DFT results

formula	system	method	remark	result
CHF₃ on clean AlN(101̄0)	not dissociated, surface concentration 1.08E14 cm-2	RPBE-D3//r2SCAN+rVV10	not checked against measurements	adsorption energy (negative if bound) -0.49 eV
regular Al atom (as a self-trapping site) near the interface of amorphous Al2O3 on amorphous InGa3Zn2O8	layer: amorphous Al₂O₃, distance from interface 2: 1.9 Å, bonded atoms: 4 O	r²SCAN	one site in one model; shallow levels aren't counted	stable charge across the gap of amorphous InGa3Zn2O8 0.00 e